{"formula": "Bi at the Σ3 (111)[1-10] symmetric tilt grain boundary of bcc Mo", "case": "areal solute density 1/0.69 nm⁻²", "xc": "r2SCAN", "remark": "not checked against measurements", "ΔE_seg,FS from substitutional bulk Mo, minimum-energy site on either fracture surface, negative if bound [eV]": -4.56}
{"formula": "Ag at the Mo(110)/TaN(0001) coincidence interface with Ta-terminated WC-type TaN", "case": "area per solute 1.05 nm², supercell with 15:14 surface cells, rotation angle 0.4°, in-plane strains in TaN of 1.4% and -0.7%", "xc": "r2SCAN", "remark": "not checked against measurements; an idealized interface, with no sites tried inside the TaN; the host has moments that may be an artifact", "surface segregation energy E_seg^surf relative to substitution in bulk Mo, solute on the Mo fracture surface (negative if bound) [eV]": -1.92}